First-principles data

At the WC level, a neutral In interstitial in orthorhombic Al5 In1 P6 (#21) (24-atom simulation cell, with respect to the elemental phases) (remark: doubtful: it includes the strain energy of another functional's geometry) shows a formation energy E_f of 3.81 eV.
At the BLYP level, a neutral vacant Mo site (site 2 of 2) in tetragonal Mo4 W3 (#139) (35-atom simulation cell, Mo-rich chemical potentials) (remark: doubtful: it includes the strain energy of another functional's geometry) shows a formation energy E_f of 1.78 eV.
According to PBEsol, a neutral Zr vacancy (14-fold site) in Zr3RuFe2 (P4/mmm) (24-atom cell, from the pure elements) has a formation energy E_f of 4.11 eV.
At the HSE06 level, neutral antisite W on the Mo sublattice (next to 6 Mo and 2 W) in tetragonal Mo8 W1 (#139) (27-atom simulation cell, W-rich chemical potentials) (remark: doubtful: it includes the strain energy of another functional's geometry) shows a formation energy E_f of 0.02 eV.
At the r²SCAN+D3(BJ)-ATM+SOC level, neutral N in an interstitial position in orthorhombic As1 Te3 Y4 (#65) (32-atom simulation cell, with respect to the elemental phases) (remark: doubtful: it includes the strain energy of another functional's geometry) shows a formation energy E_f of -1.44 eV.
According to HSE06, a neutral Mn-on-Se antisite in H2MnSeO5 (C2/c) (36-atom cell, from the pure elements) (remark: not the ground state; doubtful: it includes the strain energy of another functional's geometry) has a formation energy E_f of -0.15 eV.
According to HSE06, a neutral vacant P site in monoclinic Ge1 P2 Zr4 (#11) (28-atom simulation cell, with respect to the elemental phases) (remark: doubtful: it includes the strain energy of another functional's geometry) has a formation energy E_f of 3.97 eV.
At the SevenNet-0 (machine-learned potential) level, a neutral F interstitial in In2GaAl3Sb6 (P-4m2) (24-atom cell, from the pure elements) shows a formation energy E_f of -2.97 eV.